Simulation summary

We ran r2SCAN+rVV10 on C18H13AuFP in P-1 and found that its calculated least direct gap with spin-orbit coupling is 3.04 eV.
We ran r2SCAN+rVV10 on Rb2ThSe3 in C2/m and found that its calculated least direct gap with spin-orbit coupling is 2.96 eV.
We ran r2SCAN+rVV10 on CsSnAsBr6 in P312 and found that its calculated least direct gap with spin-orbit coupling is 2.48 eV.
When Tl2US2Br4 in C2/m is calculated with r2SCAN+rVV10, the calculated least direct gap with spin-orbit coupling is 1.07 eV.
When Rb3Hg2Br7 in Cmmm is calculated with r2SCAN+rVV10, the calculated least direct gap with spin-orbit coupling is 1.05 eV.
When Tl2SeS2 in Cmc2_1 is calculated with r2SCAN+rVV10, the calculated least direct gap with spin-orbit coupling is 0.88 eV.
We ran r2SCAN+rVV10 on RbBi in P2_1/c and found that its calculated least direct gap with spin-orbit coupling is 0.46 eV.
When Tl2AuInBr6 in P1 is calculated with r2SCAN+rVV10, the calculated least direct gap with spin-orbit coupling is 2.37 eV.
We ran r2SCAN+rVV10 on SrCa2PbBr8 in P2/m and found that its calculated least direct gap with spin-orbit coupling is 3.41 eV.
We ran r2SCAN+rVV10 on K4Au2SbAs in Amm2 and found that its calculated least direct gap with spin-orbit coupling is 1.15 eV.
We ran DFT-r2SCAN on HfTcFeSb in F-43m and found that its calculated least direct gap with spin-orbit coupling is 0.62 eV.
When SrLaAuSeS2 in Cmcm is calculated with r2SCAN+rVV10, the calculated least direct gap with spin-orbit coupling is 1.87 eV.